r2SCAN on HSE06 geometries run on AlN, O_N-Sc_Al, charge 0, spin 1/2, about C1 symmetry, nucleus: N with 4 Al at 1.87 to 1.90 Å, 3.6 Å from the atom with the most spin finished: ¹⁴N quadrupole coupling constant e²qQ/h = -0.24 MHz, N↑ − N↓ in the atom's Voronoi cell = 0.052 electrons
HSE06 on r2SCAN geometries run on a-InGaZnO (In:Ga:Zn = 3:1:1), Ga atom (bonded to 5 O; 2.58 Å from the defect) at an O vacancy holding two H (charge +2; as one H on metal and a hydroxyl; the missing O was bonded to 4 In; nearest metals In at 2.1 Å, In at 2.5 Å, In at 2.6 Å, In at 3.1 Å and In at 3.7 Å) (remark: such values missed their lab check; a learned potential made the glass) finished: ⁷¹Ga C_Q = 25.7 MHz
rev-vdW-DF2//r2SCAN+rVV10 run on chlorine-passivated Si0.5Ge0.5(100)-2×1 surface with a single Cl bonded to every dimer atom, etch step (*Si)GeCl3 + H(g) → *Si• + GeHCl3(g) (H• breaking the last Ge-Si back bond, from the Ge side; once the site has reacted with 2 Cl2), at a site with one Ge that starts bonded to Cl at 2.18, Cl at 2.18, Cl at 2.20, Cl at 2.77 and Si at 2.53 Å, whose 2.53 Å bond breaks, 1.22 nm² cell (remark: not checked against measurements; includes the strain of a crowded layer; may include the relief of strain in an etched pit; one random arrangement of the alloy; other bonds change too) finished: reaction energy from separated reactants to separated products = -3.47 eV
RPBE//r2SCAN+rVV10 run on hydroxylated α-Al2O3(0001) (15.3 bridging OH nm⁻²), reaction O-H* + Ti(C5Me5)(OMe)3 → O-Ti(C5Me5)(OMe)2* + MeOH (first ligand exchange), 1.37 nm² cell (remark: not checked against measurements; other bonds change too) finished: reaction energy from separated reactants to separated products = 1.54 eV, reaction energy from isolated reactants to adsorbed products (before desorption) = 1.42 eV, energy cost of releasing the product molecule from the surface into the gas phase = 0.12 eV
HSE06 on r2SCAN geometries run on In-Ga-O in the amorphous phase (In:Ga at. ratio 1:2), O atom (bonded to 2 In and 1 Ga; to 3 In and 1 Ga without the defect; 2.45 Å from the defect) at an O vacancy holding one H (charge +1; as H on metal; the missing O was bonded to 2 In and 2 Ga; nearest metals Ga at 1.9 Å, In at 2.1 Å, In at 2.3 Å, Ga at 2.5 Å and Ga at 3.7 Å) (remark: such values missed their lab check; a learned potential made the glass; the structure isn't a minimum in HSE06) finished: nuclear quadrupole coupling constant C_Q of ¹⁷O = 4.28 MHz
r2SCAN+rVV10 with HSE06 band edges run on stibnite Sb2S3 (Pnma), interstitial B (remark: a lower state may be missing) finished: (3+/+) level relative to the valence band maximum = 0.85 eV, (3+/+) level's depth below the conduction band minimum = 0.98 eV, (+/−) level relative to the valence band maximum = 1.45 eV, (+/−) level's depth below the conduction band minimum = 0.37 eV
BEEF-vdW on rev-vdW-DF2 geometries run on clean RuAl(110) surface, ordered monolayer of the phosphonic acid C6H7O3P (R-PO(OH)2 → RPO3H* + ½ H2, R = phenyl) (remark: not checked against measurements; r2SCAN+rVV10's magnetism here may be an artefact; a small difference, which magnifies errors; at one density or more, a ring has leant over, and binds through its carbons) finished: reaction energy per additional molecule as coverage goes from 3.19 to 3.99 nm⁻² (negative if favourable) = -3.2 eV
r2SCAN meta-GGA run on Ag (Fm-3m), Re on Ag's site at the coherent twin boundary on (111) finished: net atomic charge of Re from Bader analysis, site nearest the fault plane = 0.20 e, distance between rhenium and its closest atom, for Re on the site nearest the fault plane = 2.879 angstrom, Bader charge on Re in the bulk-like region far from the fault = 0.19 e, Re nearest-neighbour distance far from the fault plane = 2.878 angstrom, relaxation volume Ω_rel in the bulk-like region distant from the fault = -2.0 Å³
optB88-vdW on rev-vdW-DF2 geometries run on clean Cu(100), ordered monolayer of the thiol C11H22S (R-SH → RS* + ½ H2, R = undec-10-enyl), 4.51 molecules per nm², 2 per cell (remark: not checked against measurements; without the metal adatoms that real thiolates bind) finished: grafting energy per molecule from the vapour onto the ungrafted surface (favourable when negative) = -2.55 eV
RPBE//r2SCAN+rVV10 run on clean silicon (001) surface with the 2×1 reconstruction, reaction AlCl3(g) → AlCl2* + Cl* (dissociative adsorption; the two halves go to the two atoms of one dimer) at whichever two nearby dimer atoms give the lowest path (bare Si and bare Si), 2.36 nm² cell (remark: r2SCAN+rVV10 missed its lab check on barriers; the saddle may be that of another motion) finished: activation energy Ea measured from the adsorbed state = 0.01 eV, transition state energy ETS referenced to the non-interacting reactants = -1.20 eV, energy barrier in the reverse direction = 0.00 eV
ωB97X-D3(BJ) run on the transition state of the gas-phase protolysis TaClF4 + HCl → TaCl2F3 + HF, singlet path finished: d(Ta–F) of the breaking bond = 2.08 angstrom, Ta–F Mayer BO (bond being broken) = 0.55, d(H–Cl) of the breaking bond = 1.53 angstrom, H–Cl Mayer BO (bond being broken) = 0.53, r_Ta–Cl (forming bond) = 2.57 angstrom, MBO(Ta···Cl) for the bond being formed = 0.55
RPBE ΔSCF on r2SCAN+rVV10 geometries run on W(110), with half a layer of O in threefold hollows (2×1), F atom (in F5Mo; bonded to Mo; F-Mo 1.85 Å; one of 2 alike) of reacted MoF6 (split into F5Mo (on O and W) and F (on W)), coverage 0.88 per nm² (remark: its lab check passed, but had no case like this; other products may be lower) finished: F 1s core-level binding energy (CLBE, Fermi-level reference, aligned to one measured peak) = 683.76 eV
DD-PBE0 on HSE06 geometries run on GaAs, Ga_As-Si_As, charge 0, spin 1/2, about C1 symmetry, nucleus: Ga with 3 As at 2.43 to 2.47 Å and 1 Ga at 2.52 Å, 2.52 Å from the atom with the most spin (remark: sensitive to the k-mesh) finished: N↑ − N↓ in the atom's Voronoi cell = 0.131 electrons
HSE06 hybrid DFT run on a Si dangling bond (backed by three O) near the interface of SiO2 on Si0.75Ge0.25(110) strained to Si, 4.3 Å into the amorphous SiO2 from interface 2, total charge 0, reaction: Si-Cl + H2O → Si-OH + HCl (remark: one path at one site in one model; an end point may not be fully relaxed; the path dips below its start; not checked against measurements) finished: forward reaction barrier = 1.02 eV, reaction energy (negative = exothermic) = 0.53 eV
r2SCAN+rVV10 run on one H2O molecule on free-standing graphene with a trivacancy, dissociated and chemisorbed (remark: bonds of the sheet break open; one such state, which may not be the lowest; the spin state depends on the k-mesh) finished: total spin magnetic moment = 0.99 Bohr magnetons
rev-vdW-DF2 run on reaction SiH2Cl2* → SiH2Cl* + Cl* on Si-terminated IrSi(011) (axes b < a < c) precovered with 2.5 CH2CHCH2 per nm², 1.57 nm² cell (remark: this method missed its lab check on clean surfaces' barriers; DFT didn't follow the whole path; the clean surface's value is doubtful) finished: ΔEa,app (covered − clean), with gas-phase reference states = 0.48 eV
RPBE//rev-vdW-DF2 run on the reaction RuH2(PF3)4* → RuH(PF3)4* + H* on Ru(0001) precovered with 5.7 CO per nm², 1.59 nm² cell finished: saddle-point energy with respect to the gaseous reactant = 2.08 eV
transition-state theory on HSE06-D3(BJ)//r2SCAN+rVV10 run on amorphous Si3N4 with 4.3 NH2 and 4.3 NH per nm², etch step (*N)2SiF2 + HF(g) + HF(g) → (*N)SiF3 + *NH + HF(g) (HF breaking the Si-N back bond, with a second HF as the proton's relay; once the site has reacted with 1 HF), at the Si that starts bonded to F at 1.59, F at 1.61, N at 1.73 and N at 1.75 Å, whose 1.73 Å bond breaks, 1.16 nm² cell (remark: r2SCAN+rVV10 missed its lab check on barriers; a higher saddle may lie on the way; a proton is already shared or passed in the adsorbed state; its edge-sharing tetrahedra may be unusually reactive; one patch of a glass that a learned potential made; one site of one small amorphous model; the surface is metastable, as it has a lower form) finished: log10 of the rate constant in s⁻¹ for reaction from the adsorbed state at 25 °C = -15.7, log10 of the rate constant in s⁻¹ for reaction from the adsorbed state at 250 °C = -3.5, log10 of the rate constant in s⁻¹ for reaction from the adsorbed state at 600 °C = 2.9
RPBE//rev-vdW-DF2 run on the reaction cod* → cyclo[CH2CH2CHCHCH2CHCHCH]* + H* on Al/Cu-terminated θ-CuAl2(101), cod: 1,5-cyclooctadiene (remark: not checked against measurements) finished: ΔE_rxn (species adsorbed separately) = 0.26 eV
r2SCAN-D4/SMD//B3LYP-D4 with no outer waters run on the aqueous conversion of [Cu(C2H6O2)(H2O)2]⁺ (distorted T-shaped, singlet, ligand bound by 1 alcohol OH, protonated at alcohol O and coordinated alcohol O) to [Cu(C2H6O2)(H2O)3]⁺ (tetrahedral, singlet, ligand bound by 1 alcohol OH, protonated at alcohol O and coordinated alcohol O), balanced by liquid water; ligand, in any protonation state: ethylene glycol (remark: not checked against measurements) finished: standard ΔG at 25 °C = 7.2 kJ/mol
r2SCAN with HSE06 band edges run on MgZn3Se4 (P-43m), Sb on Se's site, an ordered alloy (remark: such peaks were too low in GaN; this method missed its lab check on levels) finished: luminescence peak if a centre of charge -1 captures a hole radiatively = 0.96 eV
r2SCAN+rVV10 run on free-standing (101) slab of monoclinic (P21/c) Hf0.5Zr0.5O2 with 8 cation layers, Hf and Zr in alternate planes, with 3 H2O taken up on each face per 41 Å² cell (remark: not checked against measurements) finished: interlayer separation Δz between cation planes 1 and 2 (plane 1 at the surface, two-face average) = 1.596 angstrom, interlayer separation Δz between cation planes 2 and 3 (plane 1 at the surface, two-face average) = 1.735 angstrom, interlayer separation Δz between cation planes 3 and 4 (plane 1 at the surface, two-face average) = 1.674 angstrom, interlayer separation Δz between cation planes 4 and 5 (plane 1 at the surface, two-face average) = 1.706 angstrom
r2SCAN+rVV10 with HSE06 band edges run on B1 PbS, W_Pb (remark: a charge may not be stable; such peaks were too low in GaN; this method missed its lab check on levels) finished: PL peak position for radiative electron capture by the +4 charge state = 0.27 eV
HSE06 on r2SCAN geometries run on a-InGaZnO (In:Ga:Zn = 3:1:2), O atom (bonded to 3 In and 1 Zn; 3.36 Å from the defect) at an O vacancy holding two H (charge 0; as two H on metals; the missing O was bonded to 4 In; nearest metals In at 2.1 Å, In at 2.2 Å, In at 2.5 Å, In at 2.5 Å and Ga at 3.6 Å) (remark: such values missed their lab check; a learned potential made the glass) finished: nuclear quadrupole coupling constant C_Q of ¹⁷O = -2.54 MHz